Formula	Symmetry	System	Method	Remark	Result
B2 CuSc	-	r2SCAN structure	DFT-r2SCAN	-	product of bulk resistivity and electron mean free path, ρ₀λ, for constant mean free path 9.32 ×10⁻¹⁶ Ω m²
Hg2Mg	I4/mmm	r2SCAN structure	DFT-PBEsol	-	ρ₀λ product along a (constant mean free path approximation) 11.6 ×10⁻¹⁶ Ω m²; ρλ along the c axis at constant λ 16.9 ×10⁻¹⁶ Ω m²; ρ·λ (constant-MFP model, with ρ taken as 3/Tr σ) 13.0 ×10⁻¹⁶ Ω m²
Ni4Ca4Ge3	Cmcm	r2SCAN structure, axes a < b < c	DFT-HSE06	-	ρ₀λ product along a (constant mean free path approximation) 10.8 ×10⁻¹⁶ Ω m²; resistivity–mean free path product for transport along b, constant-λ approximation 148 ×10⁻¹⁶ Ω m²; ρλ along the c axis at constant λ 28.3 ×10⁻¹⁶ Ω m²; ρ·λ (constant-MFP model, with ρ taken as 3/Tr σ) 22.2 ×10⁻¹⁶ Ω m²
GaCuHf	P6_3/mmc	r2SCAN structure	DFT-HSE06	the lattice has imaginary phonons at 295 K in one or more functionals	ρ₀λ product along a (constant mean free path approximation) 12.5 ×10⁻¹⁶ Ω m²; ρλ along the c axis at constant λ 9.82 ×10⁻¹⁶ Ω m²; ρ·λ (constant-MFP model, with ρ taken as 3/Tr σ) 11.4 ×10⁻¹⁶ Ω m²
LiCu2Ge	Fm-3m	r2SCAN structure	DFT-HSE06	-	product of bulk resistivity and electron mean free path, ρ₀λ, for constant mean free path 9.42 ×10⁻¹⁶ Ω m²
T′-PdLa2O4	-	r2SCAN structure	r2SCAN with spin–orbit coupling	it has a gap, or nearly one, in some functional, so may be no metal	ρ₀λ product along a (constant mean free path approximation) 32.7 ×10⁻¹⁶ Ω m²; ρλ along the c axis at constant λ 17900 ×10⁻¹⁶ Ω m²; ρ·λ (constant-MFP model, with ρ taken as 3/Tr σ) 49.1 ×10⁻¹⁶ Ω m²
PtScP	Pnma	r2SCAN structure, axes b < a < c	LAK	its Fermi surface is small, so slight doping could change this greatly	ρ₀λ product along a (constant mean free path approximation) 203 ×10⁻¹⁶ Ω m²; resistivity–mean free path product for transport along b, constant-λ approximation 128 ×10⁻¹⁶ Ω m²; ρλ along the c axis at constant λ 189 ×10⁻¹⁶ Ω m²; ρ·λ (constant-MFP model, with ρ taken as 3/Tr σ) 166 ×10⁻¹⁶ Ω m²
Ga3Rh	P4_2/mnm	r2SCAN structure	LAK	-	ρ₀λ product along a (constant mean free path approximation) 83.9 ×10⁻¹⁶ Ω m²; ρλ along the c axis at constant λ 44.8 ×10⁻¹⁶ Ω m²; ρ·λ (constant-MFP model, with ρ taken as 3/Tr σ) 65.0 ×10⁻¹⁶ Ω m²
germanium triphosphide	R-3m	r2SCAN structure	DFT-HSE06	-	ρ₀λ product along a (constant mean free path approximation) 26.7 ×10⁻¹⁶ Ω m²; ρλ along the c axis at constant λ 16.6 ×10⁻¹⁶ Ω m²; ρ·λ (constant-MFP model, with ρ taken as 3/Tr σ) 22.2 ×10⁻¹⁶ Ω m²
Zr3Al4C6	R-3m	r2SCAN structure	DFT-PBEsol	-	ρ₀λ product along a (constant mean free path approximation) 23.9 ×10⁻¹⁶ Ω m²; ρλ along the c axis at constant λ 240 ×10⁻¹⁶ Ω m²; ρ·λ (constant-MFP model, with ρ taken as 3/Tr σ) 34.1 ×10⁻¹⁶ Ω m²
cubic perovskite SrNbO3	Pm-3m	r2SCAN structure	DFT-PBEsol	-	product of bulk resistivity and electron mean free path, ρ₀λ, for constant mean free path 14.8 ×10⁻¹⁶ Ω m²
CuHf2Si4	Cmcm	r2SCAN structure, axes c < a < b	DFT-PBEsol	-	ρ₀λ product along a (constant mean free path approximation) 16.3 ×10⁻¹⁶ Ω m²; resistivity–mean free path product for transport along b, constant-λ approximation 51.9 ×10⁻¹⁶ Ω m²; ρλ along the c axis at constant λ 20.4 ×10⁻¹⁶ Ω m²; ρ·λ (constant-MFP model, with ρ taken as 3/Tr σ) 23.1 ×10⁻¹⁶ Ω m²
MoPt	Pmma	-	r2SCAN with spin–orbit coupling	not checked against measurements	ρ₀λ product along a (constant mean free path approximation) 8.93 ×10⁻¹⁶ Ω m²; resistivity–mean free path product for transport along b, constant-λ approximation 7.66 ×10⁻¹⁶ Ω m²; ρλ along the c axis at constant λ 20.0 ×10⁻¹⁶ Ω m²; product of bulk resistivity and electron mean free path, averaged over current directions, with constant mean free path 10.3 ×10⁻¹⁶ Ω m²
YNi4As2	P42/mnm	r2SCAN structure	r2SCAN with spin–orbit coupling	-	ρ₀λ product along a (constant mean free path approximation) 22.9 ×10⁻¹⁶ Ω m²; ρλ along the c axis at constant λ 11.8 ×10⁻¹⁶ Ω m²; ρ·λ (constant-MFP model, with ρ taken as 3/Tr σ) 17.4 ×10⁻¹⁶ Ω m²
B2 RuHf	-	r2SCAN structure	r2SCAN with spin–orbit coupling	-	product of bulk resistivity and electron mean free path, ρ₀λ, for constant mean free path 23.9 ×10⁻¹⁶ Ω m²
BiPdSe	P213	r2SCAN structure	DFT-HSE06	-	product of bulk resistivity and electron mean free path, ρ₀λ, for constant mean free path 29.6 ×10⁻¹⁶ Ω m²